First-principles data

PtSnSe (No. 198) by r2SCAN → bulk modulus B_0 116 GPa
SrAgSn3 (No. 107) by r2SCAN+rVV10 → E_form -0.35 eV atom⁻¹